DFT results

Calculations on a surface Zn atom (bonded to 4 O; 1.3 Å below the adsorbate-free surface's top heavy atom; one of 2 alike) beside intact adsorbed NH3 on hydroxylated wurtzite ZnO(0001), with 5.6 bridging OH per nm² (coverage 0.92 per nm²) with r2SCAN ΔSCF on r2SCAN+rVV10 geometries (remark: the slab has an unscreened polarization field; the slab's own field lowers the top's lines by roughly 0.2 eV against the substrate's; its calibration, in a metal, may not carry over; a bond of the surface opens) yield a core-level Zn 2p3/2 binding energy (from the vacuum level of the adsorbate-free surface, calibrated to one measured line) of 1024.48 eV.